Simulation summary

At the GLLB-SC level, hexagonal AuCuAl$_2$O$_4$ in P-6m2 (at 4 GPa) shows a theoretical smallest direct gap of 3.102 eV.